MACE-MPA-0 (machine-learned potential) run on NaLaHf2O6 (P4/mmm, #123) finished: frequency of the lowest Γ-point optical mode (negative values denote imaginary frequencies) = -71.82 cm^-1
EAM (force field) run on MoAg2 (Immm) finished: atomic volume = 17.3 A^3/atom
r2SCAN meta-GGA run on PdNiInSn (P4mm, #99) finished: mean density of states in a window of roughly ±0.2 eV centred on E_F = 0.362 states/eV per atom, ⟨v_F⟩ = 6.892 10⁵ m/s
GGA-PBEsol run on CaY2O4 (Fd-3m, #227), on the lattice of CaLa2O4 finished: theoretical lowest direct band-gap energy E_dir = 3.548 eV
GGA-PBEsol run on ZnCdGe2P3As (P1) finished: median energy of optical transitions = 3.441 eV
HSE06 hybrid DFT run on AsP (C2/m) finished: mean density of states in a window of roughly ±0.2 eV centred on E_F = 0.060 states/eV per atom
r2SCAN meta-GGA run on CrNiAl2 (P4/mmm, #123) finished: E_f = -0.36 eV per atom
r2SCAN meta-GGA run on TiRuNi3Al3 (Amm2, #38), +1.6% uniaxial strain along [100] finished: mean density of states in a window of roughly ±0.2 eV centred on E_F = 0.590 states/eV per atom, energy relative to the unstrained structure = 2.286 meV atom⁻¹, σ (uniaxial, tension positive) = 4.026 GPa